First-principles data

PBEsol predicts that neutral antisite As on the In sublattice (site 2 of 3) in In₆AlAs₇ [I4̄m2, tetragonal] (supercell of 28 atoms) has a calculated gap between filled and empty levels of 0.000 eV.
GLLB-SC predicts that a sheet of WMoS2Se2 [Pm] (1 layer) has a mean electron effective mass of 0.39 electron masses.
r2SCAN+rVV10 gives IrPd₂NiGe₂(001) surface [P4̄m2, tetragonal] (19.1-Å-thick slab) a work function of 4.81 eV.
PBE+D3 predicts that GeSi₂N₄(010) surface [P2₁/m, monoclinic] (7.4-Å-thick slab) has an ionization potential of 5.84 eV.
PBEsol predicts that the (010) surface of Sc2Pt3Si2 [Pbam] (13.0 Å film) has a mean distance to the nearest neighbour of 2.526 Å, a distance between the film's outermost nuclei of 11.48 Å and a shortest distance between two atoms of 2.374 Å.
r²SCAN predicts that CsCl-type caesium bromide [Pm3̄m, cubic] has a mean electron effective mass of 0.32 electron masses.
PET-OMat-S+D3(BJ) (machine-learned potential) predicts that a two-dimensional structure of ordered W₀.₅Mo₀.₅STe [Cm, monoclinic] (1L) has a cleavage energy of 0.52 J/m².
PBE predicts that MoRu [P6̄m2, hexagonal] has a volume of 14.7 Å³ per atom.
WC gives a neutral vacant P site in LaZnPO [P4/nmm, tetragonal] (-2.4% biaxial strain in the (001) plane of the ordered structure, 32-atom supercell) (remark: doubtful: a missing or small moment may come from starting with too little spin, or none) a net spin moment of the cell of 0.000 μB and a largest spin moment on one atom of 0.000 μB.
LDA gives ordered Ta₁.₅Nb₀.₅WC₃ [P6̄2m, hexagonal] a formation energy of -0.23 eV per atom.
PBEsol gives CsCl-type ruthenium monosilicide(110) surface (10.3-Å-thick slab) a mean distance to the nearest neighbour of 2.473 Å, a distance between the film's outermost nuclei of 8.303 Å and a shortest distance between two atoms of 2.427 Å.
PBEsol predicts that yttrium orthoniobate(001) surface [P2/c, monoclinic] (7.9-Å-thick slab) has an electron affinity of 3.64 eV.
PET-OMat-S (machine-learned potential) predicts that the (11-20) surface of MgZnSSe [P3m1] (4.1 Å film) has a surface energy of 0.34 J/m².
HSE06 predicts that a sheet of MnSb2F12 has an electron affinity of 5.50 eV.
LDA predicts that a two-dimensional structure of platinum disulphide [P3̄m1, trigonal] (4-layer-thick film) has an electron affinity of 5.20 eV.
PBE gives WGeSi [Cmmm] a lattice constant a of 4.654 Å, a lattice constant b of 8.076 Å, a lattice constant c of 4.649 Å, a density of 10.81 g/cm³, a mean distance to the nearest neighbour of 2.651 Å and a shortest distance between two atoms of 2.605 Å.